Crystal & Space group & Functional & Remark & Net magnetic moment [μB per atom] \\
\hline
V$_2$CrFeAgCsO$_9$ & P2$_1$/m & r²SCAN & - & 0.00 \\
BaCaPd$_2$O$_5$ & P-1, triclinic & r²SCAN & - & 0.00 \\
LiZn2CoMn2O8 & P43212 & r²SCAN+U & the magnetic order is undecided & 0.00 \\
SnCu$_4$Te$_4$ & C2/m & r²SCAN & - & 0.00 \\